Crystal & Space group & Functional & Remark & Mixing enthalpy with respect to P4/mbm Tl$_3$GeF$_7$ and P4/mbm Tl$_3$SiF$_7$ [meV per atom] \\
\hline
Tl6SiGeF14 & Cmmm & GGA-PBEsol & doubtful: the cell and its end members may not have kept one structure & 0.254 \\